Simulation summary

formula	symmetry	method	strong-absorption onset (α = 10 μm⁻¹) [eV]	power reflection coefficient at 589 nm [%]	refractive index n (λ = 589 nm)	k at 589 nm	refractive index n (λ = 193 nm)	k at 193 nm
MgP4	P21/c	r2SCANh	2.882	29.00	3.332	0.091	2.623	2.518
Zn₄Al₃InN₄O₄	P1, #1	N12-SX	4.239	11.60	2.033	0.000	2.306	0.417
KAlS2	C2/c	AM05	4.547	12.15	2.070	0.000	2.530	1.240
Mg₄Se₃O	Pm3̄m, #221	LAK	4.058	16.72	2.383	0.008	3.324	1.424